{"formula": "triclinic Al3As8Ca6Ga", "sg": "P1, #1", "xc": "LDA", "ΔE_mix vs. C2/c Ca3Al2As4 and C2/c Ca3Ga2As4 [meV per atom]": -0.026}